Q: What does r²SCAN give for AlGaAu<sub>3</sub>Ba (space group Cmcm)?
A: The absorptive part of the interband relative permittivity at 0.5 eV is 79, the absorptive part of the interband relative permittivity at 0.75 eV is 39, the absorptive part of the interband relative permittivity at 1 eV is 21, the absorptive part of the interband relative permittivity at 1.25 eV is 17, the absorptive part of the interband relative permittivity at 1.5 eV is 22 and the absorptive part of the interband relative permittivity at 2 eV is 16.

Task: estimate the r²SCAN result for Au<sub>7</sub>Cu<sub>2</sub>Pd<sub>3</sub> (space group Fmmm).
Answer: absorptive part of the interband relative permittivity at 0.5 eV 34, absorptive part of the interband relative permittivity at 0.75 eV 10, absorptive part of the interband relative permittivity at 1 eV 8.8, absorptive part of the interband relative permittivity at 1.25 eV 14, absorptive part of the interband relative permittivity at 1.5 eV 15 and absorptive part of the interband relative permittivity at 2 eV 13

Q: What does r²SCAN give for InNi<sub>7</sub>As<sub>2</sub> (space group I4/mmm)?
A: The absorptive part of the interband relative permittivity at 0.5 eV is 54, the absorptive part of the interband relative permittivity at 0.75 eV is 61, the absorptive part of the interband relative permittivity at 1 eV is 58, the absorptive part of the interband relative permittivity at 1.25 eV is 36, the absorptive part of the interband relative permittivity at 1.5 eV is 25 and the absorptive part of the interband relative permittivity at 2 eV is 17.

Q: What does r²SCAN give for Ga<sub>4</sub>Ag<sub>2</sub>Sc<sub>3</sub> (space group C2/m)?
A: The absorptive part of the interband relative permittivity at 0.5 eV is 31, the absorptive part of the interband relative permittivity at 0.75 eV is 26, the absorptive part of the interband relative permittivity at 1 eV is 43, the absorptive part of the interband relative permittivity at 1.25 eV is 35, the absorptive part of the interband relative permittivity at 1.5 eV is 26 and the absorptive part of the interband relative permittivity at 2 eV is 16.

Task: estimate the r²SCAN result for Al<sub>2</sub>Fe<sub>3</sub>Si (space group P6<sub>3</sub>/mmc).
Answer: absorptive part of the interband relative permittivity at 3 eV 16 and absorptive part of the interband relative permittivity at 5 eV 14

Task: estimate the r²SCAN result for LiNiGa (space group P63/mmc).
Answer: absorptive part of the interband relative permittivity at 3 eV 11 and absorptive part of the interband relative permittivity at 5 eV 6.1

Q: What does r²SCAN give for GaCo<sub>2</sub>Sr (space group P6<sub>3</sub>/mmc)?
A: The absorptive part of the interband relative permittivity at 0.5 eV is 3.8, the absorptive part of the interband relative permittivity at 0.75 eV is 7.4, the absorptive part of the interband relative permittivity at 1 eV is 13, the absorptive part of the interband relative permittivity at 1.25 eV is 21, the absorptive part of the interband relative permittivity at 1.5 eV is 22 and the absorptive part of the interband relative permittivity at 2 eV is 10.

Q: What does r²SCAN give for Ca5Pt3 (space group I4/mcm)?
A: The absorptive part of the interband relative permittivity at 0.5 eV is 42, the absorptive part of the interband relative permittivity at 0.75 eV is 31, the absorptive part of the interband relative permittivity at 1 eV is 25, the absorptive part of the interband relative permittivity at 1.25 eV is 32, the absorptive part of the interband relative permittivity at 1.5 eV is 27 and the absorptive part of the interband relative permittivity at 2 eV is 13.

Q: What does r²SCAN give for CaNi6Zn6 (space group Immm)?
A: The absorptive part of the interband relative permittivity at 0.5 eV is 86, the absorptive part of the interband relative permittivity at 0.75 eV is 49, the absorptive part of the interband relative permittivity at 1 eV is 41, the absorptive part of the interband relative permittivity at 1.25 eV is 39, the absorptive part of the interband relative permittivity at 1.5 eV is 30 and the absorptive part of the interband relative permittivity at 2 eV is 16.

Q: What does r²SCAN give for SrCaGa3 (space group Cmcm)?
A: The absorptive part of the interband relative permittivity at 0.5 eV is 37, the absorptive part of the interband relative permittivity at 0.75 eV is 21, the absorptive part of the interband relative permittivity at 1 eV is 9.7, the absorptive part of the interband relative permittivity at 1.25 eV is 19, the absorptive part of the interband relative permittivity at 1.5 eV is 19 and the absorptive part of the interband relative permittivity at 2 eV is 18.

Task: estimate the r²SCAN result for LaPt4Al (space group Cmmm).
Answer: absorptive part of the interband relative permittivity at 3 eV 9.8 and absorptive part of the interband relative permittivity at 5 eV 7.0

Q: What does r²SCAN+rVV10 give for Bi<sub>3</sub>AuNi (space group P2<sub>1</sub>/m)?
A: The absorptive part of the interband relative permittivity at 0.5 eV is 53, the absorptive part of the interband relative permittivity at 0.75 eV is 52, the absorptive part of the interband relative permittivity at 1 eV is 52, the absorptive part of the interband relative permittivity at 1.25 eV is 40, the absorptive part of the interband relative permittivity at 1.5 eV is 38 and the absorptive part of the interband relative permittivity at 2 eV is 27.